Task: estimate the vdW-DF-cx result for hexagonal Mn2N (space group P6_3/mmc, no. 194) (+2.4% (0001) biaxial strain).
Answer: cell volume per atom 8.8 Å³/atom

Q: What does DFT-r2SCAN give for orthorhombic ordered Ga0.8Al0.2Sb (space group Imm2, no. 44)?
A: The cell volume per atom is 29.0 Å³/atom.

Q: What does r2SCAN+SOC give for tetragonal Ba10CaLa (space group I4/mmm, no. 139) (+2% (100) biaxial strain)?
A: The cell volume per atom is 61.7 Å³/atom.

Q: What does DFT-r2SCAN give for cubic PtAu3Al8 (space group Pm-3m, no. 221)?
A: The cell volume per atom is 17.9 Å³/atom.

Task: estimate the DFT-r2SCAN result for MgAl2Si2 (space group P-3m1).
Answer: cell volume per atom 19.0 Å³/atom

Task: estimate the MACE-MPA-0 (machine-learned potential) result for monoclinic ordered AgGaSe0.5S0.5Te (space group C2, no. 5) (-0.5% (001) biaxial strain).
Answer: cell volume per atom 27.6 Å³/atom

Task: estimate the optB88-vdW result for cubic MgTiRhGa (space group F-43m, no. 216).
Answer: cell volume per atom 15.3 Å³/atom

Q: What does DFT-PBEsol give for tetragonal LaCu2BiO2Se2 (space group P4mm, no. 99) (+1.5% (100) biaxial strain)?
A: The cell volume per atom is 17.5 Å³/atom.